First-principles data

With Boltzmann equation in PET-OMAD, on a structure that the potential relaxed and DFT didn't, we obtain for BaZrTe3 [Pnma] (temperature: 300, grain: 20) a share of the lattice thermal conductivity that is tunnelling between modes at 300 K by the Boltzmann equation in a learned potential of 33.38 %, a share of the heat-carrying phonons' scattering that is by four-phonon collisions at 300 K by the Boltzmann equation in a learned potential of 12.2 %, a free path beyond which half of the heat is carried at 300 K by the Boltzmann equation in a learned potential of 3.0 nm, a lattice thermal conductivity along a at 300 K by the Boltzmann equation in a learned potential of 0.89 W/(m K), a lattice thermal conductivity along b at 300 K by the Boltzmann equation in a learned potential of 1.22 W/(m K) and a lattice thermal conductivity along c at 300 K by the Boltzmann equation in a learned potential of 0.72 W/(m K).
Calculations on Ga2ZnTe4 [I-4] (temperature: 300) with Boltzmann equation in PET-MAD, on a structure that the potential relaxed and DFT didn't yield a share of the lattice thermal conductivity that is tunnelling between modes at 300 K by the Boltzmann equation in a learned potential of 1.00 %, a share of the heat-carrying phonons' scattering that is by four-phonon collisions at 300 K by the Boltzmann equation in a learned potential of 7.0 %, a free path beyond which half of the heat is carried at 300 K by the Boltzmann equation in a learned potential of 101.5 nm, a lattice thermal conductivity along a at 300 K by the Boltzmann equation in a learned potential of 5.80 W/(m K), a lattice thermal conductivity along b at 300 K by the Boltzmann equation in a learned potential of 5.80 W/(m K) and a lattice thermal conductivity along c at 300 K by the Boltzmann equation in a learned potential of 6.79 W/(m K).